SevenNet-l3i5 (machine-learned potential) run on Ta₃Mn₅Co₃Zn in P3m1 finished: bulk modulus B0 = 227 GPa
LDA run on calcite-type FeBO3 in R-3c, +2% uniaxial strain along [0001] finished: calculated band-gap energy = 0.76 eV
r²SCAN run on V₄Mo₃Rh in P4/mmm finished: density = 8.691 g/cm³, mean nearest-neighbour distance = 2.628 Å, unit-cell parameter a = 3.052 Å, unit-cell parameter c = 12.19 Å, mean distance d_avg of the 14 nearest atoms from the Rh site = 2.824 Å
GGA-PBEsol run on MgHgGe2As4 in I-4 finished: lowest optical phonon frequency at Γ (imaginary shown as negative) = 36.49 cm⁻¹
GGA-PBEsol run on LaFeIrSi₂ in F222, I-4m2 order finished: cell volume per atom = 16.6 Å³ per atom
SCAN run on NbAuIn in P6₃/mmc, on the lattice of NbAuAl finished: DOS within ~0.2 eV of EF = 0.611 states/eV per atom
r²SCAN run on CrSO4 in C2/c finished: ΔHf = -1.66 eV per atom
r²SCAN run on Pb₃Mg₂Se₂Te₃ in Immm finished: hole effective mass (harmonic mean over directions) = 0.329 m₀